Simulation summary

Task: estimate the r2SCAN+rVV10 result for a bilayer of WSSe (Se-W-S from the bottom) on WSe2 sliding from AbA BaB to AbA CbC stacking (sites lettered from the bottom, anions in capitals, strained to a common lattice) (remark: not checked against measurements).
Answer: a 3.268 Å, biaxial strain ε applied to the WSe$_2$ layer -1.06 %, biaxial strain of the WSSe (Se-W-S from the bottom) layer 0.97 %, magnitude of the electrostatic potential step across a lone WSSe layer on this lattice 0.706 V, change in electrostatic potential difference across the slab (vacuum above minus vacuum below) 6.1 mV and switchable vertical polarization in 2D (half the absolute difference in areal dipole density between the two states) 0.027 pC/m